With SevenNet-l3i5 (machine-learned potential), we obtain for CdSn5Te2S4 (C2/m) (remark: doubtful: the cell and its end members may not have kept one structure) an energy of mixing from CdSn5Te6 and CdSn5S6 in the C2/m structure of 26.91 meV/atom.
Calculations on Sb incorporated on the Se sublattice in rhombohedral CrCsSe2 (R-3m, no. 166) (1 out of 14) with HSE06 yield a calculated gap between filled and empty levels of 0.471 eV, a net spin moment of the cell of 22 μB and a largest spin moment on one atom of 3.324 μB.
With LDA, we obtain for the (010) surface of TaMoN (Cm) (7.3 Å film) a work function of 4.21 eV.
With OFR2, we obtain for a neutral missing Mo atom in hexagonal Mo2Se2Te4W (P-6m2, no. 187) (36-atom simulation cell) a calculated gap between filled and empty levels of 0.000 eV.
Calculations on monoclinic Fe2SSe2 (C2, no. 5) with r2SCAN yield a formation energy of -0.20 eV/atom.
Calculations on Si substituting for Sn in D019 Fe3Sn (P63/mmc) (25% Si) with r2SCAN yield a density of states within about 0.4 eV of the Fermi level of 0.552 states/eV per atom, a spin polarisation near the Fermi level of -32.44 %, a net spin moment of the cell of 31.24 μB and a largest spin moment on one atom of 2.761 μB.
Calculations on As incorporated on the Se sublattice (next to 1 Mo and 2 Nb) in monoclinic Mo3NbS6Se2 (Pm, no. 6) (1 out of 4) with HSEsol yield a density of states within about 0.4 eV of the Fermi level of 0.187 states/eV per atom.
With PBEsol, we obtain for a neutral Pt vacancy (site 3 of 5) in Mg3Pt12Ge (P4/mmm) (32-atom cell) a density of states within about 0.4 eV of the Fermi level of 0.681 states/eV per atom.
Calculations on Hf incorporated on the Sb sublattice in triclinic AuS2Sb (P-1, no. 2) (1 out of 8) with HSE06 yield a calculated widest gap near the Fermi level of 0.583 eV and a calculated gap between filled and empty levels of 0.000 eV.
With PBEsol+DMFT, we obtain for Se incorporated on the S sublattice (next to 3 Cd and 1 Mn) in tetragonal Cd4MnS5 (I-4, no. 82) (1 out of 15) a largest lasting moment of a d shell in the paramagnet of 4.804 μB and a largest instantaneous moment of a d shell of 4.825 μB.
With LAK, we obtain for a neutral native Ca interstitial in trigonal CaCl6RbV (P312, no. 149) (27-atom simulation cell) a net spin moment of the cell of 8 μB and a largest spin moment on one atom of 2.398 μB.
Calculations on the (010) surface of orthorhombic Ir2Si (Pnma, no. 62) (d_slab = 6.0 Å) with r2SCAN yield a calculated band gap of 0.00 eV.
Calculations on monoclinic Bi2FInO4 (C2/m, no. 12) with PBEsol yield a volume of 13.9 Å³/atom.
Calculations on the (110) surface of orthorhombic CoK2Pd2S4 (Fmmm, no. 69) (d_slab = 10.5 Å) with LDA yield a work function of 4.05 eV.
Calculations on tetragonal AsCd4ISe2 (I-4, no. 82) with PET-OMat-S (machine-learned potential) yield a shear modulus (Hill average) of 12.82 GPa, a Young's modulus (Hill average) of 34.42 GPa, an elastic constant C11 of 46.80 GPa, an elastic constant C12 of 31.99 GPa, an elastic constant C13 of 30.58 GPa and an elastic constant C33 of 48.23 GPa.
Calculations on the (100) surface of tetragonal B2C2Sr (P4/mbm, no. 127) (d_slab = 8.1 Å) with HSEsol+SOC (remark: doubtful: it includes the strain energy of another functional's geometry) yield a surface energy of 2.13 J/m2.
With BEEF-vdW, we obtain for orthorhombic ordered Sc3Al0.5Ga0.5O (Fmmm, no. 69) a density of states within about 0.4 eV of the Fermi level of 0.614 states/eV per atom and an energy of mixing from Sc3GaO and Sc3AlO in the Pmmm structure of 1.761 meV/atom.
Calculations on Ca incorporated on the Zr sublattice (15-fold site) in Mn5Si3-type Si3Zr5 (1 out of 20) with r2SCAN yield a lattice constant a of 8.011 Å, a lattice constant c of 5.618 Å, a mean distance from the doped site to its 15 nearest neighbours of 3.297 Å and a change in volume per atom of 1.329 %.
With HSE06+D3, we obtain for an atomically thin sheet of monoclinic SbScSe3 (P2_1/m, no. 11) (1-layer-thick film) an electron affinity of 4.40 eV.
Calculations on the (110) surface of tetragonal ordered HgS0.5Se0.5 (I-42d, no. 122) (d_slab = 12.7 Å) with TASK yield an ionization energy of 5.61 eV.
With optB88-vdW, we obtain for the (11-20) surface of trigonal ordered In0.5Ga0.5As0.5Sb0.5 (P3m1, no. 156) (d_slab = 4.3 Å) (remark: doubtful: it includes the strain energy of another functional's geometry) a surface energy of 0.47 J/m2.
With r2SCAN0, we obtain for Se incorporated on the Br sublattice in monoclinic Br2I2Pt (C2/m, no. 12) (1 out of 10) (remark: doubtful) a calculated widest gap near the Fermi level of 1.376 eV and a calculated gap between filled and empty levels of 1.376 eV.
With r2SCAN, we obtain for a neutral S-on-Br antisite in ScBi2S4Br (C2/m) (48-atom cell) a net spin moment of the cell of 1 μB.
Calculations on the (100) surface of tetragonal CoMo2Ni (I4/mmm, no. 139) (d_slab = 5.5 Å) with LDA yield a work function of 4.63 eV.